SiH₃SiHSiH₃ on Si-precovered (8.8 nm⁻²), Si-terminated C54-TiSi₂(111), surface cell area 1.36 nm²
functional: rev-vdW-DF2
shortest bond from adsorbate Si to surface Si: 2.35 Å
maximum Si-H bond length within the adsorbate: 1.50 Å
intra-adsorbate Si–Si bond length: 2.35 Å

SiCl₂F(ads) on Si-terminated MoSi₂(112), tetragonal phase
functional: rev-vdW-DF2
shortest bond from adsorbate Si to surface Si: 2.34 Å
internal F-Si bond length of the adsorbate: 1.60 Å
internal Si-Cl bond length of the adsorbate: 2.07 Å

SiICH₃ on the Si-terminated PtSi(011) surface (axes b < a < c)
functional: rev-vdW-DF2
shortest bond from adsorbate Si to surface Si: 2.33 Å
shortest interfacial Si–Pt bond, adsorbate Si to surface Pt: 2.40 Å
shortest interfacial I–Si bond, adsorbate I to surface Si: 2.86 Å
internal C-H bond length of the adsorbate: 1.10 Å
internal C-Si bond length of the adsorbate: 1.87 Å
internal Si-I bond length of the adsorbate: 2.60 Å

SiH₂I on Cp-covered NiSi(111) (mixed Ni/Si termination, initially 1.9 Cp ligands per nm²), surface cell area 1.54 nm²
functional: rev-vdW-DF2
shortest bond from adsorbate Si to surface Si: 2.35 Å
internal Si-H bond length of the adsorbate: 1.50 Å
internal Si-I bond length of the adsorbate: 2.51 Å